| Crystal | Symmetry | Case | Functional | Magnetic moment [Bohr magnetons per atom] | experiment |
|---|---|---|---|---|---|
| TiCl3 | - | sheet | GGA-PBEsol | 0.25 | - |
| MnGa2S4 | I-4 | spins ferromagnetic | AM05 | 0.71 | - |
| spinel Co₂SiO₄ | - | ε_biax = +2.4% in the (110) plane | AM05 | 0.86 | - |
| Ni | Im3̄m, cubic | - | LDA | 0.49 | Ni (bcc, Im-3m): saturation moment per atom 0.52 μB (film, grown on GaAs(100), thickness up to 3.5 nm) |
| FeBiO₃ | R3m, rhombohedral | - | GGA-PBE | 0.68 | FeBiO3 (perovskite): saturation moment per atom 0.01 μB (in a saturating field, 5 K, weak ferromagnetism of canted antiferromagnet, epitaxial film, SQUID magnetometry) |
| NbTiO₄ | I4̄m2, tetragonal | ε_[001] = +1.5%, uniaxial | GGA-PBEsol | 0.10 | - |
| TaVSe₄ | P6̄m2, hexagonal | ε_biax = -1.6% in the (0001) plane | GGA-PBEsol | 0.13 | - |
| Mn₄MgO₈ | R3̄m, rhombohedral | - | LDA | 0.77 | - |